Calculated properties

Ba2S2Se2Sn in #11
functional: r²SCAN+rVV10 and r²SCAN
wavenumber of the most intense infrared band: 182 1/cm
integrated intensity of the strongest infrared absorption band: 229 km/mol
combined IR intensity of all vibrational modes: 1531 km/mol
highest polar LO phonon frequency: 377 1/cm

CN2O2Pr2 in #164, T = 300 K
functional: DFT (r2SCAN)
κ_lat (a axis): 11 W m⁻¹ K⁻¹
b-axis lattice thermal conductivity: 11 W m⁻¹ K⁻¹
phonon thermal conductivity parallel to c: 5.0 W m⁻¹ K⁻¹

CoScTe in #216
functional: DFT (r2SCAN)
maximum phonon frequency: 285 1/cm
highest LO phonon frequency at Γ: 284 1/cm
first moment of the normalized phonon density of states: 189 1/cm
Debye characteristic temperature from the first moment of the phonon spectrum: 363 K
widest phononic band gap: 13 1/cm
vibrational zero-point energy: 35.2 meV per atom

CuEuFSe in #129
functional: DFT (r2SCAN)
root-mean-square displacement of Eu along one axis at 0 K: 0.037 Å
root-mean-square displacement of Cu along one axis at 0 K: 0.060 Å
root-mean-square displacement of Se along one axis at 0 K: 0.044 Å
root-mean-square displacement of F along one axis at 0 K: 0.062 Å

Fe2LaP2 in #139
functional: DFT (r2SCAN)
average linear coefficient of thermal expansion (CTE) at 1000 K: 11.9 ppm/K

Ba4Se6Zr in #167, T = 300 K
functional: r²SCAN+rVV10
lattice component of thermal conductivity (κ_l): 1.2 W m⁻¹ K⁻¹
phonon thermal conductivity of the isotopically pure crystal: 1.2 W m⁻¹ K⁻¹
lattice thermal conductivity at a crystallite size of 100 nm: 0.99 W m⁻¹ K⁻¹
phonon thermal diffusivity: 0.97 mm²/s
isochoric volumetric heat capacity: 1.28 MJ/(m³ K)
heat-capacity-weighted phonon–phonon linewidth in per cent of frequency: 1.9

La2O4SeSi in #57
functional: DFT (r2SCAN)
wavenumber of the most intense infrared band: 915 1/cm
integrated intensity of the strongest infrared absorption band: 1043 km/mol
combined IR intensity of all vibrational modes: 6408 km/mol
highest polar LO phonon frequency: 966 1/cm

AsCaFO4Zn in #15, electron carriers
functional: HSE06 + SOC
S at carrier concentration 1e+18 cm⁻³ and T = 300 K: -382 μV/K
S at carrier concentration 1e+19 cm⁻³ and T = 300 K: -193 μV/K
S at carrier concentration 1e+20 cm⁻³ and T = 300 K: -58 μV/K

BaIr2O6 in #162, O 1s, reference: IrO2, in space group 136
functional: DFT (r2SCAN)
binding energy relative to the Fermi level: 529.10 eV
XPS chemical shift: -0.90 eV
initial-state BE shift: -0.82 eV
final-state contribution to the core-level shift: -0.07 eV

rutile rhodium dioxide
functional: DFT (r2SCAN)
a-axis thermal pressure coefficient at room temperature: 2.8 MPa/K
temperature derivative of thermal pressure in the b direction at room temperature: 2.8 MPa/K
temperature derivative of thermal pressure in the c direction at room temperature: 3.1 MPa/K

zirconium thallium carbide MAX phase
functional: r²SCAN + SOC
remark: The undoped crystal's own electrons and holes change the coefficient by 10 μV/K or more up to 10²¹ per cm³ at 300 K, up to 10²¹ at 600 K and up to 10²¹ at 900 K, and the second set's often at heavier doping and lower temperature too. Those values hang on the overlap, and on giving electrons and holes the same relaxation time. r2SCAN can close a real gap. HSE06 gives these bands no gap
Seebeck coefficient α at room temperature without doping: 10 μV/K
Seebeck coefficient α at 600 K without doping: 16 μV/K
Seebeck coefficient α at 900 K without doping: 20 μV/K

La3NS3 in #62
functional: DFT (r2SCAN)
root-mean-square displacement of La along one axis at 0 K: 0.036 Å
root-mean-square displacement of N along one axis at 0 K: 0.059 Å
root-mean-square displacement of S along one axis at 0 K: 0.054 Å

O9Sr3W2 in #15
functional: DFT (r2SCAN)
rate of change of the top mode's frequency with pressure: 4.6 cm-1/GPa
Gruneisen parameter of the highest phonon mode: 0.55
B_0: 106 GPa

saltonseaite (Cl6K3MnNa), T = 300 K
functional: r²SCAN+U+rVV10
lattice thermal conductivity along the a axis within a single 100 nm grain: 0.72 W m⁻¹ K⁻¹
lattice thermal conductivity along the b axis within a single 100 nm grain: 0.72 W m⁻¹ K⁻¹
κ_L along c in a single 100 nm grain: 0.89 W m⁻¹ K⁻¹

double perovskite barium zinc tungstate, mobile holes (h⁺)
functional: HSE06 + SOC
S at carrier concentration 1e+18 cm⁻³ and T = 300 K: 776 μV/K
S at carrier concentration 1e+19 cm⁻³ and T = 300 K: 578 μV/K
S at carrier concentration 1e+20 cm⁻³ and T = 300 K: 382 μV/K
S at carrier concentration 1e+21 cm⁻³ and T = 300 K: 196 μV/K

Ag2CdO4 in I41/a
functional: DFT (r2SCAN)
wavenumber of the most intense infrared band: 602 1/cm
integrated intensity of the strongest infrared absorption band: 1049 km/mol
combined IR intensity of all vibrational modes: 2959 km/mol
highest polar LO phonon frequency: 648 1/cm

alpha-lead(II) oxide
functional: HSE06 + SOC
intrinsic thermopower at 900 K with a scattering rate proportional to the density of states: -982 μV/K

CuLi2Sb in #216, T = 300 K
functional: DFT (r2SCAN)
frequency at 50% cumulative lattice thermal conductivity: 65 1/cm
frequency at 90% cumulative lattice thermal conductivity: 98 1/cm

Ag2FeO8RbV2 in #147
functional: r²SCAN+U
magnetization M: 0.00 Bohr magnetons per atom

Au3P11 in #8
functional: DFT (r2SCAN)
rms vibrational amplitude of Au in the a direction at 298 K: 0.136 Å
u_rms(Au) along b at 298 K: 0.117 Å
r.m.s. amplitude of thermal vibration of Au along the c-axis at T = 298 K: 0.177 Å
rms vibrational amplitude of P in the a direction at 298 K: 0.080 Å
u_rms(P) along b at 298 K: 0.090 Å
r.m.s. amplitude of thermal vibration of P along the c-axis at T = 298 K: 0.089 Å

MgMnO6Ti2 in #146
functional: r²SCAN+U
computed band gap: 2.56 eV

YAl7N8 in Cm
functional: DFT (r2SCAN)
root-mean-square displacement of Y along one axis at 0 K: 0.034 Å
root-mean-square displacement of Al along one axis at 0 K: 0.043 Å
root-mean-square displacement of N along one axis at 0 K: 0.049 Å

BaAg2SiSeS3 in P1
functional: DFT (r2SCAN)
remark: signs depend on the cell's orientation
piezoelectric coefficient d31: -6.3 pC/N
piezoelectric coefficient d32: 3.9 pC/N
piezoelectric coefficient d33: 2.7 pC/N
piezoelectric coefficient d34: 3.0 pC/N
piezoelectric coefficient d35: -3.0 pC/N
piezoelectric coefficient d36: -6.3 pC/N

stibioclaudetite (SbAsO3) in P21/c, electrons
functional: r²SCAN + SOC
S at carrier concentration 1e+18 cm⁻³ and T = 300 K: -565 μV/K
S at carrier concentration 1e+19 cm⁻³ and T = 300 K: -368 μV/K
S at carrier concentration 1e+20 cm⁻³ and T = 300 K: -184 μV/K
S at carrier concentration 1e+21 cm⁻³ and T = 300 K: -55 μV/K

Pd6SbSc in #123
functional: PBEsol + SOC
phonon energy at 50% accumulation of the 77 K electrical resistivity: 11 meV

cubic perovskite F3HgRb, mobile holes (h⁺)
functional: r²SCAN + SOC
remark: The undoped crystal's own electrons and holes change the coefficient by 10 μV/K or more up to 10¹⁸ per cm³ at 900 K, and the second set's often at heavier doping and lower temperature too. Those values hang on the gap, and on giving electrons and holes the same relaxation time. r2SCAN usually makes a gap too narrow. HSE06 gives these bands a gap of 2.21 eV
S at carrier concentration 1e+18 cm⁻³ and T = 600 K: 738 μV/K
S at carrier concentration 1e+19 cm⁻³ and T = 600 K: 539 μV/K
S at carrier concentration 1e+20 cm⁻³ and T = 600 K: 341 μV/K
S at carrier concentration 1e+21 cm⁻³ and T = 600 K: 144 μV/K

ordered Bi2Se1.5S1.5 in #26
functional: r²SCAN+rVV10 and r²SCAN
electron Fröhlich coupling constant: 1.14
electron-polaron binding energy E_b: 26 meV
hole polaron coupling constant (Froehlich alpha): 1.28
E_b (hole polaron): 28 meV
polaron-renormalized hole effective mass: 0.92 m0
average LO phonon energy: 22 meV

BaGaO7ScZn3 in #186
functional: DFT (r2SCAN)
remark: without LO-TO splitting
highest-frequency Γ mode without LO–TO splitting: 694 1/cm

maricite sodium cobalt phosphate
functional: r²SCAN+U
remark: has imaginary modes
lowest phonon frequency ω_min (imaginary shown as negative): -30 1/cm
maximum phonon frequency: 1140 1/cm
highest LO phonon frequency at Γ: 1140 1/cm

Sr2YAgSe4 in P2/m
functional: r²SCAN+rVV10
maximum phonon frequency: 223 1/cm
highest LO phonon frequency at Γ: 223 1/cm
first moment of the normalized phonon density of states: 114 1/cm
Debye characteristic temperature from the first moment of the phonon spectrum: 219 K
widest phononic band gap: 0 1/cm
vibrational zero-point energy: 21.3 meV per atom

Ba2O5Y2 in #12
functional: DFT (r2SCAN)
atomic volume: 17.4 Å³ per atom

monoclinic silicon pyrophosphate in #14, mobile holes (h⁺)
functional: r²SCAN + SOC
remark: The holes are so heavy that they may hop rather than move in bands, which the calculation assumes
largest ratio of power factor to scattering time at room temperature: 6.7 ×10¹⁰ W/(m K² s)
largest ratio of power factor to scattering time at 600 K: 6.1 ×10¹⁰ W/(m K² s)
largest ratio of power factor to scattering time at 900 K: 5.6 ×10¹⁰ W/(m K² s)